First-principles data

| Formula | Symmetry | System | Functional | Remark | Effective mass of electrons [m_0] |
|---|---|---|---|---|---|
| Pb3ZnSTe2Se | No. 6 | - | LDA | doubtful | 0.26 |
| MnPd2O6 | No. 162 | - | r²SCAN+rVV10 | - | 0.74 |
| chloromagnesite (magnesium chloride) | - | 2D form, 1 layer | rev-vdW-DF2 | - | 0.41 |
| SrLaCuS3 | Cmcm | - | PBEsol | - | 0.83 |
| Ca3Y3P3Te2S | No. 8 | - | PBEsol | doubtful | 0.29 |
| K2TeBr4 | I4/mmm | - | r2SCAN | - | 0.60 |
| TeP2O6ClF | No. 143 | - | rev-vdW-DF2 | - | 1.13 |
| BaSrLi2Bi2Te6 | Pm | - | WC | - | 0.20 |
| ScBi2SbTe6 | Pm | sheet, 2 layers | LDA | doubtful | 0.18 |
| CoI3 | No. 12 | 2D form, 3 layers | r²SCAN+rVV10 | doubtful | 3.98 |
| TlNO2 | P3121 | - | vdW-DF | - | 1.31 |
| Ge2SnSiO8 | No. 44 | - | TASK | - | 0.31 |
| Ag2HfCl6 | No. 162 | - | mTASK | doubtful | 1.40 |
| ZrSnSe4 | No. 11 | - | r²SCAN+D3(BJ) | doubtful | 0.80 |
| Al2ZrO5 | Cmcm | - | optB86b-vdW | - | 1.36 |
| BeZnGe2As4 | No. 5 | - | PBEsol | doubtful | 0.22 |